Simulation summary

compound; symmetry; method; result
TlBa2BiO6; C2/m; DFT-r2SCAN; "average partial charge on thallium by Bader partitioning 1.65 e; average partial charge on barium by Bader partitioning 1.60 e; average partial charge on bismuth by Bader partitioning 2.55 e; average partial charge on oxygen by Bader partitioning -1.23 e"
IrPd2Te4; C2/m; DFT-r2SCAN; "bare Drude plasma energy 3.75 eV; minimum principal-axis bare plasma energy ħω_p,min 3.27 eV; lowest plasmon frequency 18.59 eV; plasmonic figure of merit −ε′/ε″ at 633 nm 0.28; solar absorptance αs (opaque) 39 %; T_vis of a 10 nm film 29 %"